Simulation summary

the gas-phase dissociation BaMe⁺ → Ba + CH3⁺ / ωB97M-V//ωB97X-D3(BJ) (remark: not checked against measurements) / dissociation energy at 0 K 6.90 eV
fragmentation pathway [PbS$_{2}$]⁺ → PbS + [S]⁺ (gas phase) / ωB97M-V//ωB97X-D3(BJ) (remark: not checked against measurements) / dissociation energy at 0 K 2.74 eV